diamond cubic Si (Fd-3m), Y on Si's site, charge +1, Y relaxed off the site, no free-carrier scattering, 1e20 defects/cm³, 300 K, relaxation-time approximation | r2SCAN + T-matrix and Boltzmann transport (remark: this method missed its lab check on dopants that give free carriers; rough, as its electronic state depends on the k-points; sensitive to a small gap between the defect's levels) | upper cutoff frequency for 50% of the cumulative phonon thermal conductivity 1.1 THz | mean free path below which phonons carry 50% of the heat 1900 nm
zincblende InAs (F4̄3m), F in an interstitial position (Fᵢ), -1 charge state, 1 × 10²⁰ defects per cm³, at 300 K within the relaxation time approximation, excluding scattering by free carriers | HSE06 (partly with r2SCAN force constants) + T-matrix and Boltzmann transport (remark: the same calculation in r2SCAN missed its lab check on dopants that give free carriers; the defect's scattering is probably a little low) | upper cutoff frequency for 50% of the cumulative phonon thermal conductivity 0.98 THz | mean free path below which phonons carry 50% of the heat 470 nm
wurtzite GaN, Mn dopant on a Ga site (Mn_{Ga}), neutral charge state, spin moment 4 μB, defect density 1×10²⁰ cm⁻³, within the RTA at 300 K | r2SCAN + T-matrix and Boltzmann transport (remark: this method missed its lab check; leaves out scattering by the defect's spin or reorientation) | upper cutoff frequency for 50% of the cumulative phonon thermal conductivity 2.6 THz | mean free path below which phonons carry 50% of the heat 280 nm
zinc-blende AlP (F-43m), vacancy on P's site, charge +3, no free-carrier scattering, 1e20 defects/cm³, 300 K, relaxation-time approximation | HSE06 (partly with r2SCAN force constants) + T-matrix and Boltzmann transport (remark: the same calculation in r2SCAN missed its lab check on dopants that give free carriers; the defect's scattering is probably a little low; a lower structure may have been missed; this charge state may not be the stable one) | upper cutoff frequency for 50% of the cumulative phonon thermal conductivity 2.0 THz | mean free path below which phonons carry 50% of the heat 230 nm